First-principles data

Within DFT-r2SCAN, a neutral K-on-Sr antisite in KSrBrI2 in Cmcm (30-atom cell) is found to have a total magnetic moment per cell of 1 μ_B and a largest on-site spin moment of 0.178 μ_B. Within DFT-r2SCAN, a fluorine substitutional on oxygen (FO) (4-fold site) in lithium superoxide in #14 (1 of 32 replaced) (remark: doubtful: the moment doesn't fit the electron count, so bands are partly filled on this k-mesh) is found to have a total magnetic moment per cell of 1.218 μ_B and a largest on-site spin moment of 0.409 μ_B. A neutral C interstitial in NiC2N2S2 in C2/m (42-atom cell) was studied in TASK, where its total magnetic moment per cell equals 9.998 μ_B and its largest on-site spin moment equals 1.488 μ_B. A neutral phosphorus monovacancy (VP) (site 3 of 4) in Ga5AlP6 in #25 (supercell of 24 atoms) was studied in SCAN+rVV10 (remark: doubtful: the moment doesn't fit the electron count, so bands are partly filled on this k-mesh), where its total magnetic moment per cell equals 0.889 μ_B and its largest on-site spin moment equals 0.125 μ_B. A neutral hydrogen monovacancy (VH) (site 2 of 2) in BaH4P2O8 in #56 (supercell of 60 atoms) was studied in PBEsol+D3(BJ), where its total magnetic moment per cell equals 1 μ_B and its largest on-site spin moment equals 0.402 μ_B. Within WC, a nickel substitutional on molybdenum (NiMo) in scheelite-type barium molybdate in #88 (1 of 4 replaced) is found to have a total magnetic moment per cell of 4 μ_B and a largest on-site spin moment of 1.392 μ_B. B-site Cu in zinc-blende boron phosphide (Cu doping level: 6.25%) was studied in SOGGA (remark: doubtful), where its total magnetic moment per cell equals 0.402 μ_B and its largest on-site spin moment equals 0.068 μ_B. Within DFT-PBEsol, Mo substituting for Sn in Sn2TiO4 in P42/mbc (1 in 8) (remark: doubtful: the moment doesn't fit the electron count, so bands are partly filled on this k-mesh) is found to have a total magnetic moment per cell of 2.999 μ_B and a largest on-site spin moment of 1.353 μ_B. A manganese substitutional on iron (MnFe) in iron phosphate in #20 (1 of 4 replaced) was studied in vdW-DF2 (remark: not the ground state), where its total magnetic moment per cell equals 19 μ_B and its largest on-site spin moment equals 3.938 μ_B. Within r²SCAN+rVV10, a neutral B interstitial in Co3Pd in P4/mmm (32-atom cell) (remark: doubtful) is found to have a total magnetic moment per cell of 47.1 μ_B. Within HSE12, a neutral cesium monovacancy (VCs) in CsKCdSn in #38 (supercell of 32 atoms) (remark: doubtful) is found to have a total magnetic moment per cell of 1 μ_B. A phosphorus substitutional on sulfur (PS) (next to 4 Cd) in BeCd4S5 in #82 (1 of 15 replaced) was studied in DFT-r2SCAN, where its total magnetic moment per cell equals 1.001 μ_B and its largest on-site spin moment equals 0.208 μ_B. Within DFT-PBEsol, a vanadium substitutional on tin in strontium orthostannate in #138 (1 of 4 replaced) is found to have a total magnetic moment per cell of 1 μ_B and a largest on-site spin moment of 0.800 μ_B. A neutral hydrogen monovacancy (VH) in Y2SSeH2 in #164 (supercell of 54 atoms) was studied in DFT-r2SCAN, where its total magnetic moment per cell equals 1 μ_B and its largest on-site spin moment equals 0.071 μ_B. Within TASK, W substituting for V in BaVS2O8 in R-3 (1 in 4) (remark: doubtful: the moment doesn't fit the electron count, so bands are partly filled on this k-mesh) is found to have a total magnetic moment per cell of 11.24 μ_B and a largest on-site spin moment of 2.812 μ_B. A cesium substitutional on barium (CsBa) in baryte (barium sulfate) (1 of 8 replaced) was studied in DFT-r2SCAN, where its total magnetic moment per cell equals 1 μ_B and its largest on-site spin moment equals 0.098 μ_B.